compound	system	method	remark	infrared intensity lost (per cell, as that of one line of the same height) [km/mol]
Si(111), with one H on each top Si atom	loss peak (mostly the Si-H stretch of SiH bonded to three Si) in the infrared difference spectrum (after less before, reacting groups only, field normal to the surface, 20 cm-1 line width) of the step Si-H* + HfCl4 → Si-HfCl3* + HCl, 1.2 nm² cell	r²SCAN+rVV10	not checked against measurements; this method's intensities are noisy on Si and Ge, and weak ones by twofold or more; the product may have lower forms	15
SiO2 (amorphous, surface OH: 4.1 nm⁻²)	loss peak (mostly the O-H stretch of OH bonded to Si; the lower in wavenumber of 2 such) in the infrared difference spectrum (after less before, reacting groups only, field normal to the surface, 20 cm-1 line width) of the step O-H* + SiH2I2 → O-SiH2I* + HI, 1.5 nm² cell	r²SCAN+rVV10	not checked against measurements; one small patch, and a learned potential made the glass; the product may have lower forms	5.3